MACE-MPA-0 (machine-learned potential) run on Cu6TeS2Se3 (P3m1, #156) finished: formation enthalpy = -0.11 eV/atom
PBE run on Zn3PbSn2As5P (I212121, #24) finished: formation enthalpy = -0.13 eV/atom
PBE+D3 run on Ga2Al3P3As2 (R3m, #160) (remark: doubtful: it includes the strain energy of another functional's geometry) finished: formation enthalpy = -0.53 eV/atom
r2SCAN+rVV10 run on Ta2ZnS4 (P-3m1, #164) finished: formation enthalpy = -1.06 eV/atom